Simulation summary

- amorphous SiO2 with 4.1 OH per nm², carrying the product of O-H* + Ru(EtCp)(dmpd) → O-Ru(EtCp)* + Hdmpd, reaction Ru(EtCp)* + H2 → RuH(EtCp)* + H* (with that H on an atom that held the fragment), 1.45 nm² cell, gas at 10 Pa: transition-state theory on rev-vdW-DF2//r2SCAN+rVV10 (remark: not checked against measurements; one patch of a glass that a learned potential made; the precursor's own reaction is doubtful; the product can fall back, so it assumes a further step that takes 1 s; the product is barely a minimum; the reference surface isn't in its lowest form; the reference surface relaxed to a lower form; the slab has a lower form) log10 of the net rate per site in s⁻¹ at 150 °C, for this reaction in the absence of competing ones -17.6, log10 of the net rate per site in s⁻¹ at 250 °C, for this reaction in the absence of competing ones -16.3, log10 of the net rate per site in s⁻¹ at 350 °C, for this reaction in the absence of competing ones -15.4, log10 of the net rate per site in s⁻¹ at 450 °C, for this reaction in the absence of competing ones -14.7
- a-TiO2 (4.1 OH/nm²), reaction O-H* + HfCl4 → O-HfCl3* + HCl at a full inhibitor layer of trimethoxy(propyl)silane (bound by Si(nPr)(OMe)3 + H* → SiC5H13O2* + CH4O; 2.0 per nm²), lateral cell area 1.46 nm², under 10 Pa of gas: transition-state theory on ωB97M-V//r2SCAN+rVV10 (remark: not checked against measurements; from a constrained structure, not a true saddle; one patch of a glass that a learned potential made; the rate leaves out the wait in a deeper state, so may be far too fast; the top may be a constrained point on the way into the layer; with estimated vibrations) log10 of the net rate per site in s⁻¹ at 150 °C, for this reaction in the absence of competing ones 1.1, log10 of the net rate per site in s⁻¹ at 250 °C, for this reaction in the absence of competing ones 3.3, log10 of the net rate per site in s⁻¹ at 350 °C, for this reaction in the absence of competing ones 3.4
- TiN(100) (clean surface), reaction Mo(NtBu)2(NMe2)2 → Mo(NtBu)2(NMe2)* + NMe2* (Mo(NtBu)2(NMe2)2 = bis(tert-butylimido)bis(dimethylamido)molybdenum) at a full inhibitor layer of bis(dimethylamino)dimethylsilane (bound by SiMe2(NMe2)2 → SiC4H12N* + C2H6N*; 1.1 per nm²), lateral cell area 1.78 nm², under 10 Pa of gas: transition-state theory on r2SCAN+rVV10 (remark: not checked against measurements; a product has no bond to the surface, and might desorb; the product can fall back, so it assumes a further step that takes 1 s; with estimated vibrations) log10 of the net rate per site in s⁻¹ at 150 °C, for this reaction in the absence of competing ones -16.5, log10 of the net rate per site in s⁻¹ at 250 °C, for this reaction in the absence of competing ones -17.0, log10 of the net rate per site in s⁻¹ at 350 °C, for this reaction in the absence of competing ones -17.3
- a-HfO2 (6.7 OH/nm²), reaction O-H* + HfCp2Cl2 → O-Hf(C5H5)2Cl* + HCl (HfCp2Cl2 = dichlorobis(cyclopentadienyl)hafnium) at a full inhibitor layer of acetic acid (bound by AcOH + OH* → C2H3O2* + H2O; 6.7 per nm²), less one molecule per cell,, lateral cell area 1.19 nm², under 10 Pa of gas: transition-state theory on ωB97M-V//r2SCAN+rVV10 (remark: not checked against measurements; a lower path may exist; a surface atom is drawn up, over an unknown barrier; an unconfirmed saddle; one patch of a glass that a learned potential made; with estimated vibrations) log10 of the net rate per site in s⁻¹ at 150 °C, for this reaction in the absence of competing ones -12.5, log10 of the net rate per site in s⁻¹ at 250 °C, for this reaction in the absence of competing ones -10.2, log10 of the net rate per site in s⁻¹ at 350 °C, for this reaction in the absence of competing ones -8.6
- bare Cu(111), reaction AlMe3 → AlMe2* + Me* (AlMe3 = trimethylaluminium) at a full inhibitor layer of butanethiol (bound by BuSH → C4H9S* + ½ H2; 6.1 per nm²), 1.48 nm² cell, gas at 10 Pa: transition-state theory on r2SCAN+rVV10 (remark: not checked against measurements; a higher saddle may lie on the way; no saddle was found; the inhibitors move aside, over an unknown barrier; the product can fall back, so it assumes a further step that takes 1 s; the products lie above the transition state; with estimated vibrations) log10 of the net rate per site in s⁻¹ at 150 °C, for this reaction in the absence of competing ones -43.8, log10 of the net rate per site in s⁻¹ at 250 °C, for this reaction in the absence of competing ones -37.9, log10 of the net rate per site in s⁻¹ at 350 °C, for this reaction in the absence of competing ones -33.8
- amorphous Si3N4 with 4.3 NH2 and 4.3 NH per nm², reaction Ru(C6H6)(chd) → Ru(C6H6)* + chd (Ru(C6H6)(chd) = (benzene)(1,3-cyclohexadiene)ruthenium) at a full inhibitor layer of acetylacetone (enol) (bound by Hacac + NH2* → C5H7O2* + NH3; 3.4 per nm²), less one molecule per cell,, 1.16 nm² cell, gas at 10 Pa: transition-state theory on optB88-vdW//r2SCAN+rVV10 (remark: not checked against measurements; a spectator ligand has slipped on or left its metal; from a constrained structure, not a true saddle; its edge-sharing tetrahedra may be unusually reactive; one patch of a glass that a learned potential made; the slab has a lower form; the true top may be higher; with estimated vibrations) log10 of the net rate per site in s⁻¹ at 150 °C, for this reaction in the absence of competing ones -31.0, log10 of the net rate per site in s⁻¹ at 250 °C, for this reaction in the absence of competing ones -25.2, log10 of the net rate per site in s⁻¹ at 350 °C, for this reaction in the absence of competing ones -21.3
- clean W(110), reaction Hf(OtBu)4 → Hf(OtBu)3* + OtBu* (Hf(OtBu)4 = tetrakis(tert-butoxo)hafnium) at a full inhibitor layer of acetylacetone (enol) (bound by Hacac → C5H7O2* + ½ H2; 2.7 per nm²), lateral cell area 1.48 nm², under 10 Pa of gas: transition-state theory on r2SCAN+rVV10 (remark: not checked against measurements; from a constrained structure, not a true saddle; the final products' energy is unknown; the inhibitors move aside, over an unknown barrier; with estimated vibrations) log10 of the net rate per site in s⁻¹ at 150 °C, for this reaction in the absence of competing ones -54.5, log10 of the net rate per site in s⁻¹ at 250 °C, for this reaction in the absence of competing ones -45.5, log10 of the net rate per site in s⁻¹ at 350 °C, for this reaction in the absence of competing ones -39.3
- 4H-SiC(0001), with one H on each top Si atom, reaction Si-H* + MoO2Cl2 → Si-MoO2Cl* + HCl, 0.98 nm² cell, gas at 10 Pa: transition-state theory on optB88-vdW//r2SCAN+rVV10 (remark: r2SCAN+rVV10 missed its lab check on sticking probabilities; a lower path may exist; on the hexagonally stacked one of this polytype's two terraces; with estimated vibrations) log10 of the net rate per site in s⁻¹ at 150 °C, for this reaction in the absence of competing ones -28.3, log10 of the net rate per site in s⁻¹ at 250 °C, for this reaction in the absence of competing ones -23.0, log10 of the net rate per site in s⁻¹ at 350 °C, for this reaction in the absence of competing ones -19.4, log10 of the net rate per site in s⁻¹ at 450 °C, for this reaction in the absence of competing ones -16.8
- a-Al2O3 (7.2 OH/nm²), reaction [C2H3O2]* + HfCl4 → Cl* + [C2H3O2]HfCl3* at a full inhibitor layer of acetic acid (bound by AcOH + OH* → C2H3O2* + H2O; 5.4 per nm²), lateral cell area 1.11 nm², under 10 Pa of gas: transition-state theory on r2SCAN+rVV10 (remark: not checked against measurements; one patch of a glass that a learned potential made; the product can fall back, so it assumes a further step that takes 1 s; the reference layer relaxed to a lower form; the slab has a lower form; with estimated vibrations) log10 of the net rate per site in s⁻¹ at 150 °C, for this reaction in the absence of competing ones -24.6, log10 of the net rate per site in s⁻¹ at 250 °C, for this reaction in the absence of competing ones -19.9, log10 of the net rate per site in s⁻¹ at 350 °C, for this reaction in the absence of competing ones -17.1
- OH-terminated a-MoO3 (4.1 OH/nm²) as a model for molybdenum native oxide, reaction Ru(EtCp)(NC4H4) → RuC11H13N(H)* (in which the surface's O-H bond parts, with what it took from the surface in brackets; Ru(EtCp)(NC4H4) = (ethylcyclopentadienyl)(pyrrolyl)ruthenium), lateral cell area 1.46 nm², under 10 Pa of gas: transition-state theory on optB88-vdW//r2SCAN+rVV10 (remark: r2SCAN+rVV10 missed its lab check on sticking probabilities; a higher saddle may lie on the way; no saddle was found; one patch of a glass that a learned potential made; the product can fall back, so it assumes a further step that takes 1 s) log10 of the net rate per site in s⁻¹ at 150 °C, for this reaction in the absence of competing ones 4.2, log10 of the net rate per site in s⁻¹ at 250 °C, for this reaction in the absence of competing ones 3.4, log10 of the net rate per site in s⁻¹ at 350 °C, for this reaction in the absence of competing ones 0.5, log10 of the net rate per site in s⁻¹ at 450 °C, for this reaction in the absence of competing ones -1.6
- clean C54-TiSi2(001), reaction HfCl4 → HfCl3* + Cl* at a full inhibitor layer of butanethiol (bound by BuSH → C4H9S* + H*; 5.1 per nm²), lateral cell area 1.57 nm², under 10 Pa of gas: transition-state theory on r2SCAN+rVV10 (remark: not checked against measurements; an unconfirmed saddle; other bonds change too; the inhibitors move aside, over an unknown barrier; the product can fall back, so it assumes a further step that takes 1 s; the slab has a lower form; with estimated vibrations) log10 of the net rate per site in s⁻¹ at 150 °C, for this reaction in the absence of competing ones -27.4, log10 of the net rate per site in s⁻¹ at 250 °C, for this reaction in the absence of competing ones -24.8, log10 of the net rate per site in s⁻¹ at 350 °C, for this reaction in the absence of competing ones -23.0
- wurtzite CoO(0001) with 5.7 bridging OH per nm² (a model of cobalt's native oxide), reaction O-H* + Hf(NMe2)4 → O-Hf(NMe2)3* + HNMe2 (Hf(NMe2)4 = tetrakis(dimethylamido)hafnium) at a full inhibitor layer of butanethiol (bound by BuSH + OH* → C4H9S* + H2O; 5.7 per nm²), less one molecule per cell,, 1.40 nm² cell, gas at 10 Pa: transition-state theory on HSE06-D3(BJ)//r2SCAN+rVV10 (remark: not checked against measurements; from a constrained structure, not a true saddle; the final products' energy is unknown; with estimated vibrations) log10 of the net rate per site in s⁻¹ at 150 °C, for this reaction in the absence of competing ones -44.1, log10 of the net rate per site in s⁻¹ at 250 °C, for this reaction in the absence of competing ones -36.7, log10 of the net rate per site in s⁻¹ at 350 °C, for this reaction in the absence of competing ones -31.6
- clean Co(0001), reaction HfCl4 → HfCl3* + Cl* at a full inhibitor layer of bis(dimethylamino)dimethylsilane (bound by SiMe2(NMe2)2 → SiC6H17N2* + ½ H2; 0.7 per nm²), lateral cell area 1.47 nm², under 10 Pa of gas: transition-state theory on optB88-vdW//r2SCAN+rVV10 (remark: not checked against measurements; the product can fall back, so it assumes a further step that takes 1 s; with estimated vibrations) log10 of the net rate per site in s⁻¹ at 150 °C, for this reaction in the absence of competing ones 1.4, log10 of the net rate per site in s⁻¹ at 250 °C, for this reaction in the absence of competing ones 1.3, log10 of the net rate per site in s⁻¹ at 350 °C, for this reaction in the absence of competing ones 1.3
- a-Ta2O5 (4.7 OH/nm²), reaction O-H* + Ru(tmm)(CO)3 → O-Ru(CO)3(tmm·H)* (Ru(tmm)(CO)3 = tricarbonyl(trimethylenemethane)ruthenium) at a full inhibitor layer of (dimethylamino)trimethylsilane (bound by SiMe3(NMe2) + H* → SiC3H9* + C2H7N; 3.9 per nm²), less one molecule per cell,, lateral cell area 1.27 nm², under 10 Pa of gas: transition-state theory on HSE06-D3(BJ)//r2SCAN+rVV10 (remark: not checked against measurements; one patch of a glass that a learned potential made; the product can fall back, so it assumes a further step that takes 1 s; the slab has a lower form; with estimated vibrations) log10 of the net rate per site in s⁻¹ at 150 °C, for this reaction in the absence of competing ones -21.9, log10 of the net rate per site in s⁻¹ at 250 °C, for this reaction in the absence of competing ones -20.4, log10 of the net rate per site in s⁻¹ at 350 °C, for this reaction in the absence of competing ones -19.4
- amorphous InGaZnO4 with 6.9 OH per nm², reaction [C6H6N]* + HfCl4 → Cl* + [C6H6N]HfCl3 at a full inhibitor layer of aniline (bound by aniline + OH* → C6H6N* + H2O; 4.3 per nm²), less one molecule per cell,, 1.16 nm² cell, gas at 10 Pa: transition-state theory on rev-vdW-DF2//r2SCAN+rVV10 (remark: not checked against measurements; from a constrained structure, not a true saddle; one patch of a glass that a learned potential made; the separated products may be too high; the slab has a lower form; with estimated vibrations) log10 of the net rate per site in s⁻¹ at 150 °C, for this reaction in the absence of competing ones -1.2, log10 of the net rate per site in s⁻¹ at 250 °C, for this reaction in the absence of competing ones -1.4, log10 of the net rate per site in s⁻¹ at 350 °C, for this reaction in the absence of competing ones -1.5
- amorphous WO3 with 4.1 OH per nm² (a model of tungsten's native oxide), reaction O-H* + Ru(tmm)(CO)3 → O-Ru(CO)3(tmm·H)* (Ru(tmm)(CO)3 = tricarbonyl(trimethylenemethane)ruthenium) at a full inhibitor layer of butylphosphonic acid (bound by BuPO3H2 + OH* → PC4H10O3* + H2O; 1.4 per nm²), 1.46 nm² cell, gas at 10 Pa: transition-state theory on HSE06-D3(BJ)//r2SCAN+rVV10 (remark: not checked against measurements; one patch of a glass that a learned potential made; the product can fall back, so it assumes a further step that takes 1 s; with estimated vibrations) log10 of the net rate per site in s⁻¹ at 150 °C, for this reaction in the absence of competing ones -2.7, log10 of the net rate per site in s⁻¹ at 250 °C, for this reaction in the absence of competing ones -4.9, log10 of the net rate per site in s⁻¹ at 350 °C, for this reaction in the absence of competing ones -6.3